First-principles data

We ran hybrid DFT (HSE06) on the perovskite gadolinium nickelate (100) surface (Pnma, orthorhombic) (8.2 Å film) (remark: doubtful: the result may owe much to the strain of another method's geometry) and found that its IP is 6.31 eV. When the SrNiH6 (11-20) surface (R-3m, rhombohedral) (11.6 Å film) is calculated with BEEF-vdW, the IP is 5.89 eV. When the CsYSnCl6 (11-20) surface (P312, trigonal) (14.3 Å film) is calculated with DFT (r2SCAN), the IP is 6.48 eV. When the B3 aluminium arsenide (110) surface (10.0 Å film) is calculated with PBE0@PBE, the IP is 6.10 eV. As measured, AlAs (F-43m) has an ionisation energy of 6 eV. We ran SOGGA on the (11-20) surface of CuGePS (R3m) (7.5 Å film) and found that its IP is 5.06 eV. When the Li2MgTiO4 (100) surface (I-4m2, tetragonal) (6.0 Å film) is calculated with DFT (r2SCAN), the IP is 5.78 eV. When the cadmium(II) fluoride (110) surface (P42/mnm, tetragonal) (14.5 Å film) is calculated with r2SCAN+SOC, the IP is 8.39 eV. Experimentally, CdF2 (Fm-3m) has an ionisation energy of 11.7 eV (photoemission threshold, Ar-sputtered and annealed surface, UPS). When the Ge5S2SeTe2 (010) surface (Cm, monoclinic) (4.0 Å film) is calculated with DFT (PBEsol), the IP is 4.95 eV.